Within DFT-HSE06, Sc$_2$Ni$_3$Si [P6$_3$/mmc] is found to have an electronic density of states near the Fermi level (within about 0.4 eV) of 0.341 states/eV per atom.

Within DFT-HSE06, the (11-20) face of SrNiF$_6$ [R-3m] (10.7 Å thick) is found to have a calculated direct gap E$_g$,dir of 3.759 eV.

Within HISS, the (11-20) face of KIrF$_6$ [R-3m] (3.8 Å thick) is found to have a conduction band minimum below the vacuum level of 6.26 eV.

Pd$_5$Se [P-1] was studied in DFT (LDA), where its calculated band gap equals 0.00 eV.

The (110) surface of Ti2CrIr [Fm-3m] (6.4 Å film) was studied in DFT-PBEsol, where its magnetic moment equals 0.44 Bohr magnetons per atom.

The (100) surface of Li2Ta3N5 [C2/m] (9.7 Å film) was studied in DFT-HSE06, where its WF equals 2.95 eV.

A neutral Ti-on-Zr antisite defect in CrTi$_2$ZrN$_4$ [P4/mmm] (supercell size: 32 atoms) was studied in AM05, where its electronic density of states near the Fermi level (within about 0.4 eV) equals 0.442 states/eV per atom, its spin polarization P close to the Fermi level equals 6.27 % and its maximum site-projected spin moment equals 2.563 μB.

Within SG4, Nb$_5$V$_3$C$_3$N$_5$ [P3m1] is found to have an electronic density of states near the Fermi level (within about 0.4 eV) of 0.526 states/eV per atom.

A neutral Au-on-Zn antisite (5-fold site) in Ba2Au4Zn3Ga [P-4m2] (30-atom cell) was studied in HSEsol, where its electronic density of states near the Fermi level (within about 0.4 eV) equals 0.378 states/eV per atom.

Within DFT-HSE06, Se substituting for P in V3P [Pm-3n] (1 in 8) is found to have an electronic density of states near the Fermi level (within about 0.4 eV) of 0.341 states/eV per atom.

Within PET-OMAD-S (machine-learned potential), a Ca-on-Sr substitution (next to 5 Ga and 2 Ge) in Sr$_4$Ga$_3$Ge [Pmm2] (site fraction 1/16) is found to have an energy of substitution of -0.04 eV.

Within DFT-PBEsol, Fe3RuZn12 [Amm2] (remark: not the ground state) is found to have a mean bond length at the Fe site for 12-fold coordination of 2.621 angstrom.

The (100) surface of Co2PtNi [I4/mmm] (5.4 Å film) was studied in HSE12s (remark: doubtful: the cells may be in different spin or electronic states, so their differences needn't come from the stated change), where its magnetic moment equals 1.47 Bohr magnetons per atom.

A neutral Ag vacancy defect (site 3 of 3) in Ag$_6$TaNbS$_8$ [P-4m2] (32-atom cell, chemical potentials of the pure elements) was studied in DFT-r2SCAN, where its defect formation energy equals 1.11 eV.

A Mg-on-Ti substitution in Ti$_2$TaCo$_3$ [P4/mmm] (site fraction 1/8) was studied in MS-PBEl (remark: doubtful: the cells may be in different spin or electronic states, so their differences needn't come from the stated change), where its electronic density of states near the Fermi level (within about 0.4 eV) equals 0.657 states/eV per atom, its spin polarization P close to the Fermi level equals 22.32 %, its total spin magnetic moment of the cell equals 9.736 μB and its maximum site-projected spin moment equals 1.160 μB.

Within DFT-HSE06, YWN3 [C2/c] is found to have a calculated band gap of 3.35 eV.

A Ni-on-Mg substitution in Mg$_2$GeO$_4$ [I4$_1$/amd] (site fraction 1/8) was studied in BLYP, where its calculated largest energy gap near the Fermi level equals 1.335 eV and its calculated E$_{LUMO}$ − E$_{HOMO}$ equals 1.335 eV. When Mg2GeO4 (spinel, Fd-3m) is measured, the optical gap is 5.1 eV (film, spectroscopic ellipsometry).

An As-on-Ge substitution (next to 4 Si) in SiGe [P-4m2] (site fraction 1/32) was studied in WC (remark: doubtful: it includes the strain energy of another functional's geometry), where its energy of substitution equals 0.32 eV.

Within DFT-PBEsol, a neutral Cu-on-Ir antisite defect (next to 4 Cu and 8 Ir) in Ir$_3$Cu [C2/m] (supercell size: 36 atoms) is found to have an electronic density of states near the Fermi level (within about 0.4 eV) of 0.948 states/eV per atom.

Within DFT-PBEsol, Hf3FeRh2 [P4/mmm] is found to have a calculated band gap of 0.00 eV.

Within DFT-PBEsol, a neutral Cu-on-Al antisite defect in Rh$_2$CuAl [P4/mmm] (supercell size: 32 atoms) is found to have an electronic density of states near the Fermi level (within about 0.4 eV) of 0.900 states/eV per atom.

A Hf-on-Ta substitution in Li$_2$TaBiO$_6$ [R3] (site fraction 1/7) was studied in DD-r2SCANH, where its calculated largest energy gap near the Fermi level equals 3.215 eV, its calculated E$_{LUMO}$ − E$_{HOMO}$ equals 0.000 eV, its total spin magnetic moment of the cell equals 1 μB and its maximum site-projected spin moment equals 0.059 μB.

Si4CSn2Ge [Cm] was studied in DFT-PBEsol, where its density equals 4.409 g cm⁻³, its mean NN distance equals 2.238 angstrom, its lattice constant a equals 13.15 angstrom, its unit-cell edge length b equals 3.861 angstrom, its lattice constant c equals 6.546 angstrom and its β (conventional cell) equals 100.1 °.

Within DFT-r2SCAN, SrMnTeO$_6$ [P312] is found to have a maximum site-projected spin moment of 2.638 μB.

The (10-10) face of MgPb$_2$S$_2$Se [P-3m1] (14.0 Å thick) was studied in DFT-PBEsol, where its conduction band minimum below the vacuum level equals 4.16 eV.

Within DFT-PBEsol, the (100) surface of Ca8Ga2Si [C2/m] (8.5 Å film) is found to have a surface energy per unit area of 0.77 J m⁻².

A Zr-on-Hf substitution in MgHf$_2$Ni$_9$ [P4/mmm] (site fraction 1/8) was studied in DFT-r2SCAN, where its energy of substitution equals 0.26 eV.

A Pt-on-Co substitution in cubic Laves phase HfCo$_2$ (site fraction 1/16) was studied in DFT-r2SCAN, where its lattice constant a equals 6.923 angstrom and its mean distance between the dopant and its 6 nearest neighbours equals 2.531 angstrom.

Cd substituting for Na (5-fold site) in Na2MnP2O7 [P-1] (1 in 8) was studied in DFT-r2SCAN (remark: doubtful: two programs disagree under PBEsol), where its total spin magnetic moment of the cell equals 21 μB.

The (11-20) face of δ-Pd$_2$Al$_3$ (6.3 Å thick) was studied in EAM (force field), where its surface energy per unit area equals 0.98 J m⁻².

Within BEEF-vdW, Zr$_2$BN [Cmcm] (remark: doubtful: it includes the strain energy of another functional's geometry) is found to have a formation enthalpy of -1.23 eV per atom.

Sr$_2$Mg$_2$GaSn [P2$_1$/m] was studied in DFT-HSE06, where its formation enthalpy equals -0.48 eV per atom.